First-principles data

Formula; Symmetry; System; Method; Density of states within about 0.4 eV of the Fermi energy [states/eV per atom]
In4 S3 Se3; C2, monoclinic; As substituting for Se (As_Se) (site 2 of 2), 1 in 9; GGA-PBEsol; 0.303
Al6 Sc2 Zr1; P6/mmm, hexagonal; -; r²SCAN; 0.344